Relaxed structures from a DFT study of Co at the coincidence interface of Rh(111) with Ti(0001)

They can include metastable forms and reference structures, such as a clean host or a free molecule. Learned potentials proposed many of the starting structures, and made any amorphous part.

A periodic cell (CoRh95Ti52, net moment 2.2 μB), relaxed in r2SCAN with the first 29 atoms held:
148
Lattice="10.749 0 0 -5.3745 9.3089 0 -5.3745 3.103 22.1486" pbc="T T T"
Ti -4.969 7.659 18.939
Ti -3.785 2.795 19.011
Ti -0.864 3.446 18.991
Ti 2.001 4.011 18.991
Ti 4.849 4.749 19.002
Ti -2.893 5.594 19.023
Ti 0.08 6.21 18.991
Ti 2.954 6.893 19.023
Ti -1.983 8.308 19.002
Ti 0.976 9.065 19.011
Ti -7.024 9.92 19.002
Ti -4.219 10.489 19.023
Ti -1.349 11.116 19.011
Rh 0.406 4.556 21.026
Rh -6.277 6.887 21.047
Rh -3.647 6.912 21.047
Rh -4.983 9.177 21.047
Rh -2.258 4.454 21.055
Rh -4.87 4.568 21.092
Rh 3.139 4.638 21.051
Rh -1.033 6.882 21.051
Rh 1.65 6.914 21.055
Rh -7.695 9.118 21.092
Rh -2.342 9.29 21.092
Rh -6.264 11.456 21.051
Rh -3.549 11.609 21.055
Rh 0.303 9.237 21.178
Rh -8.971 11.435 21.178
Rh -0.864 11.614 21.178
Rh 1.781 0.634 1.22
Rh 4.46 0.643 1.193
Rh 7.13 0.682 1.195
Rh 9.821 0.699 1.226
Rh 0.422 2.987 1.195
Rh 3.098 2.96 1.191
Rh 5.764 2.974 1.194
Rh 8.45 2.998 1.195
Rh -0.942 5.301 1.194
Rh 1.748 5.325 1.193
Rh 4.405 5.298 1.223
Rh 7.091 5.302 1.221
Rh -2.248 7.614 1.222
Rh 0.43 7.652 1.19
Rh 3.106 7.679 1.221
Rh 5.785 7.642 1.259
Rh -0.93 2.215 3.397
Rh 1.757 2.193 3.4
Rh 4.439 2.184 3.388
Rh 7.127 2.204 3.392
Rh -2.278 4.525 3.397
Rh 0.411 4.525 3.397
Rh 3.084 4.515 3.389
Rh 5.773 4.516 3.393
Rh -3.613 6.845 3.404
Rh -0.919 6.844 3.394
Rh 1.755 6.856 3.391
Rh 4.435 6.854 3.401
Rh -4.955 9.189 3.406
Rh -2.26 9.17 3.396
Rh 0.419 9.178 3.385
Rh 3.102 9.198 3.397
Rh 0.43 1.42 5.588
Rh 3.111 1.416 5.59
Rh 5.79 1.405 5.582
Rh 8.483 1.409 5.585
Rh -0.925 3.735 5.59
Rh 4.442 3.729 5.566
Rh 7.131 3.72 5.581
Rh 1.76 3.75 5.589
Rh -2.275 6.053 5.582
Rh 0.405 6.072 5.588
Rh 3.088 6.075 5.565
Rh 5.786 6.056 5.558
Rh -3.602 8.396 5.569
Rh -0.929 8.393 5.587
Rh 1.745 8.403 5.573
Rh 4.447 8.401 5.566
Rh -3.616 5.237 7.749
Rh 4.423 5.288 7.723
Rh -4.951 7.597 7.713
Rh 3.089 7.633 7.741
Rh -2.251 2.939 7.784
Rh 5.782 2.941 7.778
Rh 0.431 2.965 7.79
Rh 3.095 2.975 7.786
Rh -0.932 5.266 7.788
Rh 1.734 5.297 7.773
Rh -2.283 7.572 7.769
Rh 0.402 7.601 7.792
Rh -6.262 9.945 7.762
Rh -3.591 9.94 7.779
Rh -0.924 9.922 7.787
Rh 1.782 9.94 7.791
Co 4.438 6.854 9.669
Rh 5.673 4.479 9.998
Rh 3.087 4.634 10.041
Rh -3.725 6.707 9.981
Rh -4.876 9.051 9.999
Rh -2.225 9.084 10.05
Rh -0.828 2.128 10.071
Rh 4.45 2.144 10.076
Rh 7.114 2.144 10.085
Rh 1.837 2.174 10.084
Rh -2.308 4.415 10.069
Rh 0.418 4.523 10.098
Rh -0.99 6.783 10.081
Rh 1.783 6.927 10.07
Rh 0.434 9.181 10.075
Rh 3.207 9.154 10.056
Ti 4.556 6.516 11.927
Ti -2.154 2.326 12.098
Ti 0.741 2.975 12.129
Ti 3.718 3.624 12.099
Ti -4.054 4.504 12.1
Ti -1.207 5.169 12.127
Ti 1.663 5.727 12.131
Ti -3.26 7.405 12.113
Ti -0.383 7.998 12.115
Ti -5.556 9.506 12.141
Ti -2.566 10.182 12.126
Ti 2.377 8.662 12.159
Ti 0.374 10.864 12.173
Ti 4.918 4.882 14.346
Ti 2.921 7.007 14.349
Ti -5.007 7.709 14.328
Ti -3.765 2.753 14.414
Ti -0.868 3.437 14.378
Ti 2.046 4.113 14.398
Ti -2.895 5.61 14.386
Ti 0.012 6.318 14.39
Ti -2.05 8.46 14.417
Ti 0.804 9.173 14.446
Ti -7.094 9.928 14.426
Ti -4.164 10.57 14.39
Ti -1.275 11.303 14.431
Ti 0.783 2.891 16.738
Ti 3.727 3.612 16.733
Ti -4.152 4.406 16.701
Ti -1.255 5.091 16.737
Ti 1.672 5.779 16.736
Ti -6.211 6.472 16.676
Ti -3.312 7.24 16.69
Ti -0.414 7.948 16.745
Ti 2.504 8.596 16.708
Ti -5.41 9.361 16.69
Ti -2.541 10.072 16.716
Ti -7.494 11.527 16.739
Ti 0.403 10.793 16.772

A periodic cell (CoRh95Ti52, net moment 2.9 μB), relaxed in r2SCAN with the first 29 atoms held:
148
Lattice="10.749 0 0 -5.3745 9.3089 0 -5.3745 3.103 22.1486" pbc="T T T"
Ti -4.969 7.659 18.939
Ti -3.785 2.795 19.011
Ti -0.864 3.446 18.991
Ti 2.001 4.011 18.991
Ti 4.849 4.749 19.002
Ti -2.893 5.594 19.023
Ti 0.08 6.21 18.991
Ti 2.954 6.893 19.023
Ti -1.983 8.308 19.002
Ti 0.976 9.065 19.011
Ti -7.024 9.92 19.002
Ti -4.219 10.489 19.023
Ti -1.349 11.116 19.011
Rh 0.406 4.556 21.026
Rh -6.277 6.887 21.047
Rh -3.647 6.912 21.047
Rh -4.983 9.177 21.047
Rh -2.258 4.454 21.055
Rh -4.87 4.568 21.092
Rh 3.139 4.638 21.051
Rh -1.033 6.882 21.051
Rh 1.65 6.914 21.055
Rh -7.695 9.118 21.092
Rh -2.342 9.29 21.092
Rh -6.264 11.456 21.051
Rh -3.549 11.609 21.055
Rh 0.303 9.237 21.178
Rh -8.971 11.435 21.178
Rh -0.864 11.614 21.178
Rh 1.775 0.653 1.22
Rh 4.453 0.664 1.196
Rh 7.127 0.7 1.197
Rh 9.817 0.718 1.222
Rh 0.417 3.005 1.193
Rh 3.092 2.981 1.19
Rh 5.759 2.998 1.197
Rh 8.446 3.017 1.191
Rh -0.946 5.321 1.193
Rh 1.743 5.345 1.193
Rh 4.398 5.319 1.222
Rh 7.086 5.322 1.22
Rh -2.252 7.634 1.223
Rh 0.426 7.672 1.191
Rh 3.101 7.697 1.219
Rh 5.779 7.661 1.261
Rh -0.938 2.244 3.394
Rh 1.75 2.225 3.395
Rh 4.431 2.221 3.387
Rh 7.118 2.238 3.387
Rh 3.079 4.549 3.393
Rh 5.764 4.548 3.392
Rh -2.287 4.557 3.396
Rh 0.405 4.557 3.395
Rh -3.624 6.876 3.405
Rh -0.927 6.876 3.393
Rh 1.751 6.887 3.396
Rh 4.428 6.886 3.405
Rh -4.964 9.216 3.405
Rh -2.267 9.202 3.392
Rh 0.415 9.211 3.387
Rh 3.093 9.229 3.392
Rh 8.469 1.45 5.577
Rh 0.419 1.46 5.576
Rh 3.105 1.459 5.578
Rh 5.779 1.454 5.578
Rh -0.936 3.772 5.587
Rh 1.753 3.789 5.586
Rh 4.437 3.787 5.577
Rh 7.12 3.767 5.579
Rh -2.285 6.092 5.575
Rh 0.395 6.109 5.587
Rh 3.079 6.119 5.576
Rh 5.774 6.113 5.584
Rh -3.628 8.429 5.585
Rh -0.944 8.435 5.577
Rh 1.737 8.445 5.578
Rh 4.441 8.438 5.584
Rh -3.63 5.297 7.745
Rh 4.414 5.364 7.743
Rh -2.299 7.622 7.742
Co -4.97 7.66 7.689
Rh 3.064 7.682 7.744
Rh -6.275 9.99 7.743
Rh -3.594 10.001 7.744
Rh -2.26 2.993 7.783
Rh 0.427 3.013 7.781
Rh 3.093 3.031 7.783
Rh 5.766 3.008 7.777
Rh -0.943 5.31 7.781
Rh 1.731 5.347 7.781
Rh 0.382 7.647 7.782
Rh -0.936 9.973 7.777
Rh 1.757 9.997 7.778
Rh -3.71 6.833 9.891
Rh 4.43 6.983 9.893
Rh -4.885 9.167 9.891
Rh 5.689 4.555 10.027
Rh -2.237 9.135 10.027
Rh 3.133 9.293 10.027
Rh -0.841 2.198 10.067
Rh 1.84 2.228 10.074
Rh 4.456 2.204 10.068
Rh 7.089 2.225 10.069
Rh -2.329 4.479 10.077
Rh 0.405 4.557 10.09
Rh 3.071 4.658 10.066
Rh -1.016 6.816 10.066
Rh 1.702 6.964 10.075
Rh 0.415 9.242 10.068
Ti -2.138 2.218 12.098
Ti 0.738 2.902 12.129
Ti 3.705 3.519 12.097
Ti -4.049 4.352 12.123
Ti -1.188 5.095 12.13
Ti 1.674 5.665 12.129
Ti 4.579 6.317 12.081
Ti -3.205 7.284 12.08
Ti -0.342 7.926 12.099
Ti 2.462 8.511 12.123
Ti -5.524 9.37 12.082
Ti -2.562 10.107 12.124
Ti 0.411 10.759 12.175
Ti -4.966 7.657 14.326
Ti -3.735 2.667 14.429
Ti -0.862 3.371 14.384
Ti 2.068 4.045 14.383
Ti 4.937 4.751 14.403
Ti -2.909 5.541 14.373
Ti 0.021 6.247 14.384
Ti 2.922 6.934 14.373
Ti -2.026 8.378 14.403
Ti 0.845 9.086 14.429
Ti -7.062 9.843 14.403
Ti -4.162 10.496 14.373
Ti -1.258 11.219 14.428
Ti 0.794 2.861 16.735
Ti 3.723 3.571 16.74
Ti -4.128 4.368 16.709
Ti -1.256 5.064 16.736
Ti 1.677 5.739 16.735
Ti -6.198 6.442 16.686
Ti -3.302 7.202 16.686
Ti -0.401 7.92 16.741
Ti 2.511 8.575 16.708
Ti -5.407 9.33 16.686
Ti -2.54 10.031 16.708
Ti -7.48 11.482 16.741
Ti 0.405 10.761 16.769

A periodic cell (CoRh95Ti52, net moment 2.8 μB), relaxed in r2SCAN with the first 29 atoms held:
148
Lattice="10.749 0 0 -5.3745 9.3089 0 -5.3745 3.103 22.1486" pbc="T T T"
Ti -4.969 7.659 18.939
Ti -3.785 2.795 19.011
Ti -0.864 3.446 18.991
Ti 2.001 4.011 18.991
Ti 4.849 4.749 19.002
Ti -2.893 5.594 19.023
Ti 0.08 6.21 18.991
Ti 2.954 6.893 19.023
Ti -1.983 8.308 19.002
Ti 0.976 9.065 19.011
Ti -7.024 9.92 19.002
Ti -4.219 10.489 19.023
Ti -1.349 11.116 19.011
Rh 0.406 4.556 21.026
Rh -6.277 6.887 21.047
Rh -3.647 6.912 21.047
Rh -4.983 9.177 21.047
Rh -2.258 4.454 21.055
Rh -4.87 4.568 21.092
Rh 3.139 4.638 21.051
Rh -1.033 6.882 21.051
Rh 1.65 6.914 21.055
Rh -7.695 9.118 21.092
Rh -2.342 9.29 21.092
Rh -6.264 11.456 21.051
Rh -3.549 11.609 21.055
Rh 0.303 9.237 21.178
Rh -8.971 11.435 21.178
Rh -0.864 11.614 21.178
Rh 1.776 0.655 1.222
Rh 4.454 0.667 1.193
Rh 7.123 0.703 1.194
Rh 9.816 0.719 1.221
Rh 0.418 3.008 1.191
Rh 3.092 2.983 1.19
Rh 5.756 2.996 1.197
Rh 8.447 3.018 1.197
Rh -0.946 5.326 1.193
Rh 1.742 5.348 1.193
Rh 4.398 5.322 1.222
Rh 7.086 5.327 1.224
Rh -2.252 7.638 1.224
Rh 0.425 7.676 1.192
Rh 3.1 7.7 1.22
Rh 5.778 7.663 1.258
Rh 1.749 2.229 3.395
Rh 4.431 2.226 3.387
Rh 7.115 2.241 3.389
Rh -0.944 2.253 3.381
Rh -2.288 4.562 3.396
Rh 0.404 4.56 3.395
Rh 3.077 4.552 3.393
Rh 5.762 4.554 3.395
Rh -3.623 6.879 3.403
Rh -0.928 6.882 3.396
Rh 1.749 6.891 3.395
Rh 4.426 6.89 3.405
Rh -4.963 9.224 3.404
Rh -2.271 9.207 3.397
Rh 0.411 9.216 3.391
Rh 3.093 9.233 3.396
Rh 0.422 1.464 5.58
Rh 3.088 1.464 5.599
Rh 5.774 1.46 5.579
Rh 8.473 1.461 5.576
Rh -0.935 3.775 5.582
Rh 1.752 3.793 5.583
Rh 4.433 3.785 5.579
Rh 7.122 3.77 5.584
Rh -2.286 6.099 5.578
Rh 0.393 6.113 5.587
Rh 3.079 6.123 5.578
Rh 5.778 6.109 5.568
Rh -0.946 8.442 5.582
Rh -3.623 8.453 5.582
Rh 1.733 8.452 5.583
Rh 4.433 8.451 5.568
Rh -3.63 5.303 7.75
Rh -4.97 7.66 7.709
Rh -6.252 9.998 7.741
Co -3.574 10.004 7.73
Rh -2.253 2.997 7.778
Rh 0.443 3.007 7.77
Rh 3.093 3.042 7.779
Rh 5.764 3.01 7.778
Rh -0.936 5.313 7.779
Rh 1.734 5.349 7.78
Rh 4.411 5.367 7.754
Rh -2.299 7.641 7.756
Rh 0.382 7.655 7.781
Rh 3.066 7.691 7.75
Rh -0.955 9.983 7.784
Rh 1.758 10.005 7.777
Rh -3.691 6.827 9.946
Rh -4.831 9.215 9.889
Rh 1.851 2.223 10.038
Rh 5.691 4.559 10.023
Rh 4.416 7.01 9.957
Rh -2.204 9.133 10.032
Rh 3.138 9.314 10.022
Rh -0.829 2.203 10.056
Rh 4.462 2.208 10.076
Rh 7.093 2.233 10.067
Rh -2.322 4.482 10.063
Rh 0.416 4.559 10.092
Rh 3.079 4.668 10.067
Rh -1.004 6.815 10.064
Rh 1.707 6.968 10.061
Rh 0.434 9.247 10.069
Ti -2.129 2.2 12.093
Ti 0.742 2.889 12.111
Ti 3.71 3.51 12.096
Ti -4.036 4.338 12.115
Ti -1.185 5.085 12.127
Ti 1.676 5.659 12.125
Ti 4.599 6.297 12.11
Ti -3.206 7.276 12.122
Ti -0.342 7.926 12.096
Ti 2.471 8.486 12.109
Ti -5.535 9.322 12.069
Ti -2.577 10.1 12.11
Ti 0.416 10.752 12.179
Ti -4.968 7.658 14.346
Ti -3.729 2.662 14.427
Ti -0.853 3.361 14.38
Ti 2.068 4.036 14.376
Ti 4.949 4.728 14.407
Ti -2.909 5.522 14.382
Ti 0.017 6.241 14.38
Ti 2.92 6.922 14.376
Ti -2.015 8.382 14.408
Ti 0.854 9.074 14.426
Ti -7.063 9.828 14.396
Ti -4.165 10.485 14.362
Ti -1.264 11.207 14.426
Ti 0.798 2.856 16.734
Ti 3.722 3.567 16.739
Ti -4.128 4.362 16.713
Ti -1.253 5.059 16.736
Ti 1.674 5.734 16.735
Ti -6.198 6.434 16.688
Ti -3.297 7.197 16.689
Ti -0.398 7.917 16.741
Ti 2.515 8.572 16.709
Ti -5.409 9.333 16.687
Ti -2.544 10.027 16.709
Ti -7.479 11.477 16.738
Ti 0.404 10.756 16.767

A periodic cell (CoRh95Ti52, net moment 2.5 μB), relaxed in r2SCAN with the first 29 atoms held:
148
Lattice="10.749 0 0 -5.3745 9.3089 0 -5.3745 3.103 22.1486" pbc="T T T"
Ti -4.969 7.659 18.939
Ti -3.785 2.795 19.011
Ti -0.864 3.446 18.991
Ti 2.001 4.011 18.991
Ti 4.849 4.749 19.002
Ti -2.893 5.594 19.023
Ti 0.08 6.21 18.991
Ti 2.954 6.893 19.023
Ti -1.983 8.308 19.002
Ti 0.976 9.065 19.011
Ti -7.024 9.92 19.002
Ti -4.219 10.489 19.023
Ti -1.349 11.116 19.011
Rh 0.406 4.556 21.026
Rh -6.277 6.887 21.047
Rh -3.647 6.912 21.047
Rh -4.983 9.177 21.047
Rh -2.258 4.454 21.055
Rh -4.87 4.568 21.092
Rh 3.139 4.638 21.051
Rh -1.033 6.882 21.051
Rh 1.65 6.914 21.055
Rh -7.695 9.118 21.092
Rh -2.342 9.29 21.092
Rh -6.264 11.456 21.051
Rh -3.549 11.609 21.055
Rh 0.303 9.237 21.178
Rh -8.971 11.435 21.178
Rh -0.864 11.614 21.178
Rh 1.776 0.654 1.22
Rh 4.453 0.667 1.193
Rh 7.122 0.701 1.197
Rh 9.817 0.717 1.226
Rh 0.418 3.007 1.193
Rh 3.091 2.983 1.191
Rh 5.756 2.997 1.194
Rh 8.443 3.02 1.193
Rh -0.947 5.323 1.193
Rh 1.742 5.347 1.193
Rh 4.398 5.32 1.223
Rh 7.084 5.324 1.22
Rh -2.253 7.637 1.226
Rh 0.424 7.674 1.192
Rh 3.099 7.699 1.221
Rh 5.779 7.661 1.259
Rh -0.94 2.249 3.393
Rh 1.749 2.228 3.395
Rh 4.431 2.223 3.389
Rh 7.117 2.24 3.388
Rh -2.288 4.556 3.387
Rh 0.402 4.56 3.396
Rh 3.077 4.552 3.393
Rh 5.765 4.553 3.397
Rh -3.621 6.878 3.406
Rh -0.929 6.878 3.395
Rh 1.746 6.89 3.397
Rh 4.426 6.889 3.406
Rh -4.968 9.224 3.398
Rh -2.27 9.201 3.397
Rh 0.414 9.215 3.384
Rh 3.091 9.231 3.397
Rh 0.418 1.46 5.576
Rh 3.104 1.463 5.58
Rh 5.777 1.454 5.577
Rh 8.467 1.458 5.582
Rh -0.94 3.78 5.584
Rh 1.748 3.792 5.586
Rh 4.434 3.788 5.58
Rh 7.124 3.774 5.58
Rh -2.286 6.112 5.598
Rh 0.39 6.113 5.588
Rh 3.076 6.124 5.58
Rh 5.774 6.106 5.571
Rh -3.61 8.432 5.581
Rh -0.953 8.432 5.593
Rh 1.729 8.448 5.581
Rh 4.434 8.449 5.568
Rh -3.628 5.306 7.747
Co -2.292 7.626 7.719
Rh -4.957 7.663 7.712
Rh 3.058 7.689 7.75
Rh -3.585 9.995 7.743
Rh -2.263 3.002 7.78
Rh 0.424 3.019 7.777
Rh 3.092 3.033 7.78
Rh 5.767 3.011 7.779
Rh -0.946 5.324 7.776
Rh 1.725 5.352 7.78
Rh 4.41 5.364 7.753
Rh 0.363 7.647 7.781
Rh -6.275 10 7.751
Rh -0.941 9.973 7.771
Rh 1.747 9.999 7.778
Rh -3.694 6.821 9.91
Rh 4.402 6.991 9.949
Rh -4.871 9.189 9.942
Rh 5.678 4.549 10.036
Rh -1.031 6.818 10.046
Rh -2.238 9.111 9.972
Rh 3.123 9.306 10.024
Rh -0.845 2.204 10.058
Rh 1.839 2.233 10.059
Rh 4.451 2.201 10.068
Rh 7.081 2.228 10.067
Rh -2.336 4.486 10.07
Rh 0.404 4.559 10.094
Rh 3.068 4.658 10.057
Rh 1.694 6.963 10.068
Rh 0.403 9.24 10.073
Ti -2.136 2.208 12.094
Ti 0.742 2.89 12.126
Ti 3.709 3.509 12.093
Ti -4.037 4.343 12.12
Ti -1.181 5.089 12.126
Ti 1.683 5.658 12.127
Ti 4.6 6.305 12.107
Ti -3.203 7.29 12.086
Ti -0.338 7.916 12.094
Ti 2.469 8.493 12.114
Ti -5.529 9.345 12.113
Ti -2.561 10.102 12.084
Ti 0.419 10.753 12.179
Ti -4.96 7.645 14.348
Ti -3.729 2.666 14.429
Ti -0.857 3.362 14.382
Ti 2.072 4.044 14.38
Ti 4.945 4.735 14.407
Ti -2.902 5.536 14.373
Ti 0.024 6.24 14.38
Ti 2.925 6.931 14.375
Ti -2.022 8.388 14.391
Ti 0.853 9.077 14.428
Ti -7.071 9.839 14.407
Ti -4.145 10.491 14.37
Ti -1.263 11.206 14.419
Ti 0.796 2.859 16.734
Ti 3.723 3.566 16.739
Ti -4.126 4.369 16.71
Ti -1.253 5.059 16.736
Ti 1.678 5.738 16.735
Ti -6.2 6.435 16.689
Ti -3.292 7.201 16.687
Ti -0.402 7.919 16.739
Ti 2.514 8.571 16.71
Ti -5.408 9.333 16.686
Ti -2.538 10.027 16.709
Ti -7.479 11.48 16.741
Ti 0.405 10.76 16.767

A periodic cell (CoRh95Ti52, net moment 2.9 μB), relaxed in r2SCAN with the first 29 atoms held:
148
Lattice="10.749 0 0 -5.3745 9.3089 0 -5.3745 3.103 22.1486" pbc="T T T"
Ti -4.969 7.659 18.939
Ti -3.785 2.795 19.011
Ti -0.864 3.446 18.991
Ti 2.001 4.011 18.991
Ti 4.849 4.749 19.002
Ti -2.893 5.594 19.023
Ti 0.08 6.21 18.991
Ti 2.954 6.893 19.023
Ti -1.983 8.308 19.002
Ti 0.976 9.065 19.011
Ti -7.024 9.92 19.002
Ti -4.219 10.489 19.023
Ti -1.349 11.116 19.011
Rh 0.406 4.556 21.026
Rh -6.277 6.887 21.047
Rh -3.647 6.912 21.047
Rh -4.983 9.177 21.047
Rh -2.258 4.454 21.055
Rh -4.87 4.568 21.092
Rh 3.139 4.638 21.051
Rh -1.033 6.882 21.051
Rh 1.65 6.914 21.055
Rh -7.695 9.118 21.092
Rh -2.342 9.29 21.092
Rh -6.264 11.456 21.051
Rh -3.549 11.609 21.055
Rh 0.303 9.237 21.178
Rh -8.971 11.435 21.178
Rh -0.864 11.614 21.178
Rh 1.778 0.655 1.219
Rh 4.456 0.667 1.193
Rh 7.125 0.705 1.194
Rh 9.817 0.722 1.226
Rh 0.42 3.006 1.192
Rh 3.094 2.982 1.191
Rh 5.759 2.997 1.194
Rh 8.445 3.019 1.19
Rh -0.945 5.323 1.195
Rh 1.744 5.346 1.191
Rh 4.401 5.319 1.223
Rh 7.087 5.322 1.219
Rh -2.251 7.637 1.223
Rh 0.426 7.676 1.189
Rh 3.1 7.698 1.224
Rh 5.783 7.66 1.262
Rh -0.936 2.248 3.39
Rh 1.751 2.23 3.395
Rh 4.434 2.224 3.389
Rh 7.122 2.242 3.39
Rh -2.281 4.56 3.394
Rh 0.406 4.561 3.395
Rh 3.079 4.552 3.393
Rh 5.768 4.552 3.398
Rh -3.622 6.877 3.401
Rh -0.923 6.876 3.392
Rh 1.757 6.894 3.382
Rh 4.429 6.888 3.405
Rh -4.962 9.222 3.405
Rh -2.266 9.203 3.396
Rh 0.416 9.214 3.389
Rh 3.096 9.233 3.396
Rh 0.416 1.467 5.576
Rh 3.105 1.463 5.581
Rh 5.784 1.458 5.58
Rh 8.473 1.461 5.579
Rh -0.93 3.793 5.601
Rh 1.751 3.794 5.585
Rh 4.436 3.79 5.581
Rh 7.13 3.773 5.584
Rh -2.268 6.093 5.587
Rh 0.391 6.107 5.59
Rh 3.076 6.123 5.575
Rh 5.777 6.106 5.568
Rh -3.617 8.433 5.567
Rh -0.938 8.434 5.577
Rh 1.737 8.442 5.578
Rh 4.431 8.447 5.572
Rh -3.609 5.299 7.748
Rh -2.29 7.624 7.745
Rh -4.969 7.66 7.713
Rh 3.055 7.683 7.749
Rh -3.59 10.004 7.749
Rh -2.249 3.015 7.785
Rh 0.426 3.021 7.775
Rh 3.091 3.034 7.781
Rh 5.772 3.011 7.78
Co -0.941 5.311 7.769
Rh 1.708 5.339 7.774
Rh 4.407 5.361 7.753
Rh 0.367 7.629 7.771
Rh -6.277 10.005 7.751
Rh -0.932 9.974 7.777
Rh 1.757 10.001 7.777
Rh -3.696 6.814 9.935
Rh 4.403 6.988 9.948
Rh -4.869 9.19 9.938
Rh 5.679 4.551 10.03
Rh -1.013 6.799 10.026
Rh -2.218 9.129 10.026
Rh 3.127 9.305 10.023
Rh -0.845 2.207 10.067
Rh 1.843 2.229 10.066
Rh 4.458 2.203 10.062
Rh 7.086 2.229 10.074
Rh -2.341 4.483 10.062
Rh 0.394 4.558 10.076
Rh 3.066 4.656 10.062
Rh 1.69 6.959 10.063
Rh 0.422 9.245 10.066
Ti -2.143 2.197 12.101
Ti 0.734 2.894 12.124
Ti 3.707 3.512 12.092
Ti -4.045 4.334 12.12
Ti -1.191 5.087 12.112
Ti 1.676 5.657 12.124
Ti 4.595 6.306 12.113
Ti -3.229 7.29 12.11
Ti -0.358 7.913 12.075
Ti 2.457 8.488 12.113
Ti -5.541 9.342 12.108
Ti -2.582 10.105 12.113
Ti 0.402 10.741 12.176
Ti -3.74 2.659 14.429
Ti -0.863 3.365 14.379
Ti 2.068 4.04 14.379
Ti 4.941 4.734 14.406
Ti -2.909 5.527 14.375
Ti 0.012 6.238 14.372
Ti 2.916 6.927 14.378
Ti -4.969 7.653 14.354
Ti -2.02 8.381 14.402
Ti 0.842 9.069 14.422
Ti -7.077 9.832 14.407
Ti -4.165 10.491 14.375
Ti -1.268 11.212 14.425
Ti 0.794 2.859 16.735
Ti 3.722 3.567 16.74
Ti -4.129 4.366 16.712
Ti -1.255 5.059 16.735
Ti 1.673 5.736 16.735
Ti -6.203 6.433 16.691
Ti -3.296 7.197 16.688
Ti -0.401 7.916 16.738
Ti 2.51 8.572 16.711
Ti -5.412 9.333 16.69
Ti -2.543 10.026 16.708
Ti -7.481 11.481 16.74
Ti 0.403 10.756 16.767
